Simulation summary

- PS [Pbcn], scheme: MBD-FI, parts: layers: HSE06+TS (on r²SCAN+D4's structures, with its gain from restacking) HSE06+TS exfoliation energy 15.9 meV/Å²
- rhombohedral antimony telluride, scheme: MBD-FI, parts: layers: HSE06+TS (on r²SCAN+rVV10's structures) HSE06+TS exfoliation energy 17.0 meV/Å²
- HfGeTe4 [Cmc21], scheme: MBD-FI, parts: layers: HSE06+TS HSE06+TS exfoliation energy 25.4 meV/Å²
- α-molybdenum trioxide [Pnma, no. 62], scheme: MBD-FI, parts: layers: HSE06+TS (on r²SCAN+D4's structures) HSE06+TS exfoliation energy 32.52 meV/Å²
- 3R-TaS2 [R3m], scheme: MBD-FI, parts: layers: HSE06+TS HSE06+TS exfoliation energy 33.2 meV/Å²
- tetradymite Bi₂STe₂, scheme: MBD-FI, parts: layers: HSE06+TS (on r²SCAN+D4's structures) HSE06+TS exfoliation energy 15.7 meV/Å²
- Sr2SBr2 [P-3m1], scheme: MBD-FI, parts: layers: HSE06+TS (on r²SCAN+rVV10's structures) HSE06+TS exfoliation energy 19.4 meV/Å²
- CoMoC₂O₄N₂H₈ [P2₁/c, no. 14], scheme: MBD-FI, parts: layers: HSE06+TS (on r²SCAN+rVV10's structures) HSE06+TS exfoliation energy 19.5 meV/Å²